When the Langmuir–Hinshelwood step Me-amd* + O* → CH3NC(CH3)NCH2* + OH* on Co(0001) (Me-amd: N,N'-dimethylacetamidinate) is calculated with RPBE//rev-vdW-DF2, the activation barrier with respect to the separately adsorbed reactants is 1.32 eV. When the reaction ZrCp2Cl2* + Al(CH3)2* → ZrCp2Cl* + Al(CH3)2Cl* on Al-terminated D023-ZrAl3(110) is calculated with RPBE//rev-vdW-DF2 (remark: only an estimate, as no saddle converged), the activation barrier with respect to the separately adsorbed reactants is 0.71 eV. We ran rev-vdW-DF2 on the reaction IrCp(CO)2* + O* → Ir(CO)2* + cyclo[CH(O)CHCHCHCH]* on Ir(111) precovered with 5.0 O per nm² (1.61 nm² cell) (remark: this method missed its lab check on clean surfaces' barriers; an adsorbate's ring lies on the surface, and has nearly left its metal; the barrier may be too low, as DFT didn't follow the whole path; DFT didn't follow the whole path) and found that its activation barrier with respect to the separately adsorbed reactants is 1.35 eV. We ran rev-vdW-DF2 on the reaction Ru(acac)2* + H* → Ru(acac)* + Hacac* on Al/Ru-terminated RuAl(110) (Hacac: acetylacetone (enol), acac: acetylacetonate) (remark: this method missed its lab check; the saddle is only one stage's, and another may be higher; DFT didn't follow the whole path) and found that its activation barrier with respect to the separately adsorbed reactants is 2.23 eV. When the reaction Mo((CH3)3CN)2Cl2* + O* → Mo(CH3C(CH2)(CH3)N)((CH3)3CN)Cl2* + OH* on Mo(110) precovered with 9.1 O per nm² (1.75 nm² cell) is calculated with r2SCAN+rVV10//rev-vdW-DF2 (remark: the same calculation in rev-vdW-DF2 missed its lab check on clean surfaces' barriers; an adsorbed state may be short-lived; it may split as it lands), the activation barrier with respect to the separately adsorbed reactants is 1.69 eV. When the reaction WH2Cp2* + O* → WH2(Cp)* + cyclo[CH(O)CHCHCHCH]* on W(110) is calculated with RPBE//rev-vdW-DF2 (remark: an adsorbate's ring lies on the surface, and has nearly left its metal; the saddle is only one stage's, and another may be higher; a lower path, on which other bonds change too, may exist; DFT didn't follow the whole path), the activation barrier with respect to the separately adsorbed reactants is 2.20 eV. When the reaction NH3* + Cl* → NH2* + HCl* on the Si/Ti-terminated Ti5Si3(0001) surface is calculated with optB88-vdW//rev-vdW-DF2 (remark: the same calculation in rev-vdW-DF2 missed its lab check; the program warned about an electronic state), the activation barrier with respect to the separately adsorbed reactants is 2.37 eV. We ran rev-vdW-DF2 on the reaction H2O2* + Cl* → OOH* + HCl* on Rh(111) precovered with 6.0 Cl per nm² (slab cell with a surface area of 1.01 nm²) (remark: this method missed its lab check on clean surfaces' barriers; an adsorbed state may be short-lived; only an estimate, as no saddle converged; the top lies below the separated reactants or products) and found that its activation barrier with respect to the separately adsorbed reactants is 0.89 eV and its reverse barrier height, E_b,rev, from products at infinite separation on the surface is -0.07 eV. We ran rev-vdW-DF2 on surface I-transfer reaction between Al(N(CH3)2)2* and CuI* yielding Al(N(CH3)2)2I* and Cu* on Al/Cu-terminated η2-CuAl(001) (b < c < a) (remark: this method missed its lab check) and found that its activation barrier with respect to the separately adsorbed reactants is 0.79 eV. When the reaction Zr(MeCp)* + H* → Zr* + MeCpH* on Si-terminated ZrSi2(021) (axes c < a < b) (MeCpH: 1-methylcyclopentadiene) is calculated with RPBE//rev-vdW-DF2 (remark: the path's real top is probably higher; only an estimate, as no saddle converged), the activation barrier with respect to the separately adsorbed reactants is 2.50 eV. We ran r2SCAN+rVV10//rev-vdW-DF2 on the Langmuir–Hinshelwood step ZnF(a) + H(a) → Zn(a) + HF(a) on the (111) face of Pt (remark: the same calculation in rev-vdW-DF2 missed its lab check; the path's real top is probably higher; only an estimate, as no saddle converged; the top lies below the separated reactants or products) and found that its activation barrier with respect to the separately adsorbed reactants is 0.85 eV. When the surface step MoBr4* + Si* → MoBr3* + SiBr* on the Si-terminated Mo3Si(110) surface carrying 8.9 preadsorbed Si per nm² (slab cell with a surface area of 1.35 nm²) is calculated with r2SCAN+rVV10//rev-vdW-DF2 (remark: the same calculation in rev-vdW-DF2 missed its lab check on clean surfaces' barriers; an adsorbed state may be short-lived; only an estimate, as no saddle converged), the activation barrier with respect to the separately adsorbed reactants is 0.95 eV.